DFT results

Within HSEsol, the (10-10) Al$_{2}$YN$_{3}$ surface (P-3m1) (13.4 Å thick film) is found to have a theoretical band gap of 1.1 eV.
ordered Al$_{0.25}$In$_{0.75}$N (P-43m) was studied in PET-OMat-S (machine-learned potential), where its shear modulus (Hill average) equals 69.88 GPa, its Young's modulus (Hill average) equals 178.7 GPa, its highest zone-centre vibration of the computed cell equals 619.0 cm⁻¹, its energy of mixing from InN and AlN in the F-43m structure equals 37.27 meV/atom, its Poisson's ratio (Hill average) equals 0.279 and its Vickers hardness (empirical estimate) equals 10.55 GPa.
the (11-20) ordered Mg$_{0.25}$Zn$_{0.75}$S$_{0.5}$Se$_{0.5}$ surface (P3m1) (5.9 Å thick film) was studied in DFT (PBEsol), where its mean distance to the nearest neighbour equals 2.339 Å, its distance between the film's outermost nuclei equals 4.576 Å and its shortest distance between two atoms equals 2.242 Å.
Within r2SCAN meta-GGA, La2BC3 (Amm2) is found to have an energy of formation of -0.2 eV per atom.
In4Se3S (P3m1) was studied in PBE+D3(BJ), where its lattice constant a equals 4.001 Å and its lattice constant c equals 16.46 Å.
Within DFT (PBEsol), ordered Hf$_{0.5}$Ti$_{0.5}$WO$_{4}$ (Pmmm) is found to have a density of states within about 0.4 eV of the Fermi level of 0.603 states/eV per atom.
the (100) GaTlSeTe surface (P4/mbm) (12.7 Å thick film) was studied in DFT (PBE), where its theoretical band gap equals 0.7 eV.
Within RPBE, a (100)-oriented film of NiCo$_{2}$Ir (approximately 10 Å in thickness, {100}-oriented with respect to the parent tetragonal axes) is found to have a net moment of 1.2 μB per atom.
In4AlGaN6 (Cm, #8) was studied in r²SCAN+D3(BJ)-ATM, where its bulk modulus equals 161 GPa.
the (100) ZnHgCdTe$_{3}$ surface (Imm2) (6.7 Å thick film) was studied in RPBE, where its ionization potential equals 4.9 eV.
the (100) Ti$_{2}$LaNaO$_{6}$ surface (I-42m) (8.2 Å thick film) was studied in PBEsol+U (remark: doubtful: it includes the strain energy of another functional's geometry), where its surface energy equals 1.3 J/m².
Within r2SCAN meta-GGA, the (11-20) surface of AlBN2 (R3m) (14.2 Å film) (remark: doubtful: the cells may differ in a second way, such as a distortion that only some of them made, so their differences needn't come from the stated change) is found to have a theoretical band gap of 2.9 eV.
the (010) CdNaSb surface (Pnma) (9.4 Å thick film) was studied in DFT-LDA, where its electron affinity equals 3.7 eV.
Within vdW-DF-C09, PtRu$_{2}$Pd$_{3}$Si$_{3}$ (Amm2) is found to have a theoretical band gap of 0.0 eV.
Within MACE-MPA-0+D3(BJ) (machine-learned potential), a neutral N interstitial in ordered Ge$_{1.5}$Si$_{1.5}$N$_{4}$ (R3) (vs. pure elements, 28 atoms/cell) is found to have a defect formation energy of 3.1 eV.
ordered Hf$_{0.5}$Ti$_{0.5}$SeTe (P3m1) was studied in PBE+D3(BJ), where its lattice constant a equals 3.680 Å and its lattice constant c equals 12.57 Å.
Within DFT (PBEsol), the (001) Hf$_{3}$C$_{2}$N surface (I4/mmm) (6.9 Å thick film) is found to have a surface energy of 2.1 J/m².
Within DFT (PBEsol), the (11-20) surface of RbGdS2 (R-3m) (8.1 Å film) is found to have a mean distance to the nearest neighbour of 2.794 Å, a distance between the film's outermost nuclei of 6.574 Å and a shortest distance between two atoms of 2.590 Å.
Neutral Mg on the vanadium site in V$_{2}$MgO$_{6}$ (C2/m) (27-atom simulation cell) was studied in BLYP, where its theoretical widest gap near the Fermi level equals 1.766 eV and its theoretical gap between filled and empty levels equals 0.121 eV.
Within DFT (PBEsol), the (010) surface of CuAuTe (Cmcm) (17.7 Å film) is found to have a density of states within about 0.2 eV of the Fermi level of 0.263 states/eV per atom.
Within DFT (PBE), ordered AlP$_{0.5}$As$_{0.25}$Sb$_{0.25}$ (Cm) is found to have a lowest optical phonon at the zone centre (negative if imaginary) of 66.61 cm⁻¹.
ordered Sn$_{0.5}$Ge$_{0.5}$ScSbS$_{4}$ (C222) was studied in PET-MAD-S 1.6 (machine-learned potential), where its energy of formation equals -0.9 eV per atom.
Within DFT-LDA, a neutral Ga monovacancy (site 1 of 4) in ordered GaSe$_{0.75}$S$_{0.25}$ (P3m1) (vs. pure elements, 32 atoms/cell) (remark: doubtful: it includes the strain energy of another functional's geometry) is found to have a defect formation energy of 2.3 eV.
Within DFT (PBE), the (11-20) ordered Cd$_{0.5}$Zn$_{0.5}$Te surface (P3m1) (6.8 Å thick film) is found to have a mean distance to the nearest neighbour of 2.695 Å, a distance between the film's outermost nuclei of 5.096 Å and a shortest distance between two atoms of 2.603 Å.
Within DFT-LDA, the (11-20) MoZrN$_{2}$ surface (P-6m2) (5.9 Å thick film) (remark: doubtful: it includes the strain energy of another functional's geometry) is found to have a surface energy of 2.7 J/m².
An isolated sheet of 1T-CrTe$_{2}$ (3 monolayers) was studied in vdW-DF-C09, where its density of states within about 0.2 eV of the Fermi level equals 0.543 states/eV per atom, its spin polarisation near the Fermi level equals 54.45 % and its largest spin moment on one atom equals 2.708 μB.
Within GLLB-SC, NaH (Fm-3m) is found to have a theoretical band gap of 7.9 eV.
Within DFT (PBEsol), a neutral Si monovacancy (next to 4 Ge) in Si$_{3}$CGe$_{2}$ (P3m1) (vs. pure elements, 24 atoms/cell) (remark: doubtful) is found to have a defect formation energy of 1.0 eV.
Within DFT (PBEsol), a neutral Hf monovacancy in AlB2-type HfB$_{2}$ (P6/mmm) (24-atom supercell, Hf-rich conditions) is found to have a defect formation energy of 5.9 eV.
Within DFT (PBE), a (001)-oriented film of CsCl (approximately 11 Å thick, with Rb on the outermost Cs sites) is found to have a mean distance to the nearest neighbour of 3.395 Å, a height between the outermost atoms of 6.883 Å and a distance from a replaced site to the nearest atom of the rest of the film of 3.349 Å.
Within DFT-LDA, ordered In$_{0.375}$Al$_{0.5}$Ga$_{0.125}$As (Amm2) is found to have an energy of formation of -0.3 eV per atom.
wurtzite ZnSe (P6$_{3}$mc) was studied in DFT (PBEsol), where its lattice constant a equals 3.974 Å, its lattice constant c equals 6.530 Å, its density equals 5.368 g/cm³, its mean distance to the nearest neighbour equals 2.438 Å and its shortest distance between two atoms equals 2.438 Å. Experiment gives it a = 4, c = 6.54 Å (hexagonal) and a density of 5.26 g/cm³ (wurtzite, 300 K).